{"compound": "Cr2VS4", "space_group": "Cm", "system": "at 600 K", "method": "r²SCAN", "κ_ph ∥ a [W/mK]": 4.6, "κ_lat (b axis) [W/mK]": 5.9, "c-axis lattice thermal conductivity [W/mK]": 4.8}